Calculated properties

## InGa5AlSb7 (No. 8), two solute atoms far from each other
CAM-B3LYP+SOC results
theoretical largest energy gap near the Fermi level: 2.684 eV
theoretical E_LUMO − E_HOMO: 2.684 eV